gaseous AlBr3(PMe3), name: tribromo(trimethylphosphine)aluminium
functional: G0W0@ωB97X-D3(BJ)//ωB97X-D3(BJ)
remark: not checked against measurements
electron binding energy of occupied level 14, numbered downward from the highest with degenerate levels taken together: 25.6 eV

interstitial H near the interface of Al2O3 on cation-terminated In0.5Ga0.5As(001), 0.1 Å into the amorphous Al2O3 from interface 1, the upper cation-terminated (001) face of In0.5Ga0.5As against Al2O3, bonded to 1 O at charge +1, bonded to 1 O at charge -1
functional: hybrid DFT (HSE06)
remark: one site in one model; one charge is only metastable; the H stays a proton, with its electrons on the stack's own atoms; this method missed its lab check
thermodynamic charge transition level ε(0/-1) referenced to the In0.5Ga0.5As valence band maximum: 0.82 eV
(0/-1) charge transition level below the CBM of In0.5Ga0.5As: -0.30 eV
defect level (0/-1) above EV of a-Al2O3: 3.17 eV
(0/-1) charge transition level below the CBM of amorphous Al2O3: 2.26 eV

gas-phase dissociative electron attachment e⁻ + MgPhCl → MgCl + Ph⁻
functional: B2GP-PLYP-D3(BJ)//ωB97X-D3(BJ)
remark: not checked against measurements
thermodynamic threshold energy at 0 K: 2.05 eV

4H-SiC (#186), Zn substitutional on Si, at a hexagonal (h) Si lattice site, total spin moment 1 μB in the -1 charge state and 0 μB in the -2 charge state
functional: HISS + one-dimensional multiphonon theory with HSE06 coupling
remark: from an extrapolated curve; other routes probably dominate; such values missed their lab check badly, and real capture can be far faster
direct nonradiative multiphonon hole capture cross section at T = 300 K, initial charge state -2: 1.5e-17 cm²

H diffusion along the coincidence interface of Cu(111) with C-terminated 3C-SiC(-1-1-1), matched at 13:9 surface cells, rotated by 13.9°, SiC strained by -1.4% and -1.4%
functional: RPBE
remark: the same calculation in r2SCAN missed its lab check; an idealized interface
E(substitutional H) − E(most stable H state there): 0.00 eV
energy of the H interstitial relative to the lowest-energy H configuration there: 0.30 eV

bare zinc-blende ZnS(110), O atom (bonded to C, and to Zn of the surface; accepting an H bond from O) of intact adsorbed acetylacetone (enol), coverage 0.82 per nm²
functional: r2SCAN on r2SCAN+rVV10 geometries
net Bader charge of the oxygen atom in the ground state: -1.22 e

NbN (#187), Ir substitutional on Nb, Δμi ≤ 0 and vacancy E_f ≥ 0 as the only bounds on the rich limits, no limits from other compounds
functional: RPBE on r2SCAN geometries
remark: not checked against measurements
dissolution energy of Ir from bulk Ir (Nb-rich): 4.36 eV
dissolution energy of Ir from bulk Ir (N-rich): 2.45 eV

GaP, Ga-on-P antisite, charge -1, spin 1/2, about Cs symmetry, nucleus: Ga with 1 Ga at 2.35 Å and 3 P at 2.37 to 2.38 Å, 2.35 Å from the atom with the most spin
functional: hybrid DFT (HSE06)
remark: the isotropic part lacks core polarization
⁶⁹Ga isotropic hyperfine coupling: -56.1 MHz
anisotropic part (A∥ − a_iso)/2 of the ⁶⁹Ga hyperfine interaction: -0.93 MHz

the reaction Al(EtCp)Cl2* → Al(EtCp)Cl* + Cl* on Al/Ru-terminated RuAl(110)
functional: optB88-vdW//rev-vdW-DF2
remark: this method puts whole depositions too far uphill; an adsorbate's ring lies on the surface, and has nearly left its metal
reaction energy with each species adsorbed separately: 0.22 eV

hydroxylated anatase TiO2(001) (4.7 terminal OH nm⁻²), reaction O-H* + TiF4 → O-TiF3* + HF (first ligand exchange), periodic surface cell, 1.28 nm²
functional: r2SCAN+rVV10
ZPE shift of the initial-state adsorption energy (before reaction): 0.06 eV
zero-point energy correction to the reaction energy from the separated reactants to the separated products: -0.02 eV

C on Ga's site with added H near the interface of Al2O3 on GaN(0001), d = 3.3 Å into GaN, interface 1: Ga-polar GaN(0001)/Al2O3
functional: hybrid DFT (HSE06)
remark: one site in one model; shallow levels aren't counted; the passivant doesn't stay bonded at the defect; includes a wider rearrangement of the stack
stable charge state q at EF = EV (GaN): 4 e
lowest-energy charge state with the Fermi level at the GaN CBM: 0.00 e

a-In–Ga–Zn–O with cation ratio In:Ga:Zn = 5:1:6, O atom (bonded to 3 In; 2.91 Å from the defect) at an O vacancy (charge +2; the missing O was bonded to 2 In and 2 Zn; nearest metals Zn at 2.1 Å, In at 2.2 Å, In at 2.6 Å, Zn at 2.8 Å and Zn at 3.1 Å)
functional: DFT (r2SCAN)
remark: such values missed their lab check; a learned potential made the glass
C_Q (e²qQ/h) of ¹⁷O: 5.49 MHz
EFG tensor asymmetry: 0.13

amorphous In-Ga-Zn oxide (In:Ga:Zn = 2:1:3), O atom (bonded to 1 In, 2 Ga and 1 Zn; 3.25 Å from the defect) at interstitial H (charge +1; as a hydroxyl; nearest metals In at 2.5 Å, In at 2.6 Å, Ga at 2.6 Å, Zn at 2.7 Å and In at 2.7 Å)
functional: HSE06 on r2SCAN geometries
remark: such values missed their lab check; a learned potential made the glass
C_Q (e²qQ/h) of ¹⁷O: -2.54 MHz

ferroelectric orthorhombic (Pca2_1) ZrO2(111) sandwiched between short-circuited Cr(111) electrodes, 6 cation layers thick, bcc Cr electrodes strained to the film, abrupt single-domain model, P relative to cubic fluorite, layers numbered from the interface P points away from
functional: r2SCAN+rVV10
remark: not checked against measurements; the electrode is strained by up to 6.5%; an electrode reconstructed
average cation Bader charge in cation layer 1: 2.53 e
average cation Bader charge in cation layer 2: 2.68 e
average cation Bader charge in cation layer 3: 2.68 e
average cation Bader charge in cation layer 4: 2.68 e
average cation Bader charge in cation layer 5: 2.68 e
average cation Bader charge in cation layer 6: 2.43 e

vacancy-compensated La-doped Pca2₁ HfO2, La on 12.5% of cation sites and vacancies on 3.12% of O sites, (001) film, 0% epitaxial strain, one Hf28La4O62 SQS supercell
functional: r2SCAN+rVV10
average anion off-centering along the polar direction, relative to the fluorite sites: 0.220 Å

diffusion of the pair of substitutional Cu and a vacancy on Al sites in bulk L12 Al3Sc
functional: DFT (r2SCAN)
remark: not checked against measurements
migration energy (Em): 1.15 eV